Simulation summary

crystal & symmetry & case & theory & remark & spin polarisation near the Fermi level [%] \\
\hline
CoCuPt$_2$ (11-20) & R3m & 8.0 Å slab & r²SCAN+rVV10 & doubtful & -39.23 \\